DFT results

formula; symmetry; functional; result
YRh2Si2; I4/mmm, tetragonal; r2SCAN meta-GGA; "superconducting transition temperature for μ* = 0.10 0.35 K; superconducting transition temperature for μ* = 0.16 0.00 K"
Mn5O8; C2/m, monoclinic; r2SCAN+U and HSE06; "high-frequency dielectric constant 5.95; ionic part of the relative permittivity 7.93; refr. index 2.44; Δn 0.364; optical reflectivity at photon energies below E_g 0.175; electronic dipole polarizability 20.3 Å³ per formula unit"